Simulation summary

Ca2PbSnTe4 (space group I4/mmm) by r²SCAN+rVV10 => electron density of states mass 0.37 m_e, effective density of conduction states at 300 K 5.6e+18 per cm³, distance to the next conduction band 0.05 eV, hole mass 0.095 m_e, hole density of states mass 0.14 m_e, effective density of valence states at 300 K 1.3e+18 per cm³
In₅Bi₃S₁₂ (space group No. 12) by r2SCAN => electron density of states mass 1.3 m_e, effective density of conduction states at 300 K 3.7e+19 per cm³, distance to the next conduction band 0.10 eV, hole mass 2.8 m_e, hole density of states mass 3.0 m_e, effective density of valence states at 300 K 1.3e+20 per cm³
C₁₄H₁₄S₂ (space group No. 14) by r²SCAN+rVV10 => electron density of states mass 3.0 m_e, effective density of conduction states at 300 K 1.3e+20 per cm³, distance to the next conduction band 0.00 eV, hole mass 3.4 m_e, hole density of states mass 5.1 m_e, effective density of valence states at 300 K 2.8e+20 per cm³
YAg2ScSe4 (space group P2/m) by r2SCAN => electron density of states mass 2.0 m_e, effective density of conduction states at 300 K 7e+19 per cm³, distance to the next conduction band 0.01 eV, hole mass 0.40 m_e, hole density of states mass 0.54 m_e, effective density of valence states at 300 K 1e+19 per cm³
UGaSrO₅ (space group No. 15) by r²SCAN+U => electron density of states mass 6.4 m_e, effective density of conduction states at 300 K 4.1e+20 per cm³, distance to the next conduction band of its spin 0.05 eV, hole density of states mass 41 m_e, effective density of valence states at 300 K 6.6e+21 per cm³, distance to the next valence band of its spin 1.23 eV
Nb₂Zr₆O₁₇ (space group No. 5) by r2SCAN => electron density of states mass 7.1 m_e, effective density of conduction states at 300 K 4.8e+20 per cm³, distance to the next conduction band 0.00 eV, hole mass 3.2 m_e, hole density of states mass 3.1 m_e, effective density of valence states at 300 K 1.4e+20 per cm³
PuNa₃I₆ (space group No. 5) by r²SCAN+rVV10 => electron density of states mass 23 m_e, effective density of conduction states at 300 K 2.8e+21 per cm³, distance to the next conduction band of its spin 0.01 eV, hole density of states mass 21 m_e, effective density of valence states at 300 K 2.5e+21 per cm³, distance to the next valence band of its spin 0.21 eV
nickel aluminate (space group No. 8) by r²SCAN+U => electron density of states mass 6.9 m_e, effective density of conduction states at 300 K 4.5e+20 per cm³, distance to the next conduction band of its spin 0.07 eV, hole density of states mass 13 m_e, effective density of valence states at 300 K 1.1e+21 per cm³, distance to the next valence band of its spin 0.21 eV
RbAu(SO4)2 (space group C2/m) by r2SCAN => electron density of states mass 10 m_e, effective density of conduction states at 300 K 8.3e+20 per cm³, hole mass 4.7 m_e, hole density of states mass 12 m_e, effective density of valence states at 300 K 1e+21 per cm³, distance to the next valence band 0.34 eV
cesium silver indium chloride double perovskite (space group No. 225) by r²SCAN+rVV10 => electron density of states mass 0.30 m_e, effective density of conduction states at 300 K 4.1e+18 per cm³, distance to the next conduction band 4.02 eV, hole mass 0.83 m_e, hole density of states mass 5.1 m_e, effective density of valence states at 300 K 2.9e+20 per cm³
AgCs₂Sb (space group No. 63) by r²SCAN+rVV10 => electron density of states mass 0.77 m_e, effective density of conduction states at 300 K 1.7e+19 per cm³, distance to the next conduction band 0.26 eV, hole mass 2.4 m_e, hole density of states mass 2.6 m_e, effective density of valence states at 300 K 1.1e+20 per cm³
AuRbGeS₃ (space group No. 12) by r²SCAN+rVV10 => electron density of states mass 0.72 m_e, effective density of conduction states at 300 K 1.5e+19 per cm³, distance to the next conduction band 0.31 eV, hole mass 1.2 m_e, hole density of states mass 1.4 m_e, effective density of valence states at 300 K 4.2e+19 per cm³
VHfCa₂O₆ (space group No. 12) by r²SCAN+U => electron density of states mass 2.6 m_e, effective density of conduction states at 300 K 1.1e+20 per cm³, distance to the next conduction band of its spin 0.13 eV, hole mass 10 m_e, hole density of states mass 19 m_e, effective density of valence states at 300 K 2.1e+21 per cm³
iron vanadate (space group No. 2) by r²SCAN+U+rVV10 => electron density of states mass 12 m_e, effective density of conduction states at 300 K 1.1e+21 per cm³, distance to the next conduction band of its spin 0.01 eV, hole mass 3.8 m_e, hole density of states mass 7.1 m_e, effective density of valence states at 300 K 4.8e+20 per cm³
Ag₂CsIBr₂ (space group No. 11) by r²SCAN+rVV10 => electron density of states mass 0.40 m_e, effective density of conduction states at 300 K 6.3e+18 per cm³, distance to the next conduction band 1.57 eV, hole mass 1.7 m_e, hole density of states mass 2.8 m_e, effective density of valence states at 300 K 1.2e+20 per cm³
ZnYTlSe₃ (space group No. 63) by r²SCAN+rVV10 => electron density of states mass 2.0 m_e, effective density of conduction states at 300 K 7.3e+19 per cm³, distance to the next conduction band 0.00 eV, hole mass 0.77 m_e, hole density of states mass 1.3 m_e, effective density of valence states at 300 K 3.5e+19 per cm³